DFT results

Al1 C2 Hf5 in #187
functional: PBEsol
formation energy per atom: -0.61 eV atom⁻¹

CaPdAlGe in R3m
functional: PET-MAD-S 1.6 (machine-learned potential)
formation energy per atom: -0.68 eV atom⁻¹

Al1 Au2 Pd2 in #139
functional: PET-OMat-S (machine-learned potential)
formation energy per atom: -0.51 eV atom⁻¹

Mn3 Ta5 in #123
functional: MACE-MPA-0 (machine-learned potential)
formation energy per atom: -0.22 eV atom⁻¹